First-principles data

At the PBEsol level, AuLa$_2$Si$_2$Zn (space group P$\bar{6}$m2, hexagonal) shows a density of states N(E) averaged over approximately E$_F$ ± 0.2 eV of 0.893 states/eV per atom.
According to LDA, Zr2CuH2 (space group I4/mmm) (on the lattice of Zr2PdH2) has a density of states N(E) averaged over approximately E$_F$ ± 0.2 eV of 0.714 states/eV per atom.